amorphous InGaZnO4, O atom (bonded to 1 In, 1 Ga and 2 Zn; 3.32 Å from the defect) at interstitial H (charge -1; as a hydroxyl; nearest metals Zn at 2.4 Å, Ga at 2.4 Å, Zn at 2.5 Å, In at 2.7 Å and In at 2.8 Å) / r2SCAN (remark: not checked against measurements; a learned potential made the glass; metals trap two of the electrons, and in HSE06 such forms are almost never as stable as charge +1; without the cell's charged background, about 0.2 eV higher per unit of positive charge; with the core hole its sign may differ) / O 1s binding energy shift in the initial-state approximation, relative to the O mean in the pristine film: 0.37 eV / O 1s BE shift (initial state only, same atom, defective minus pristine): 0.20 eV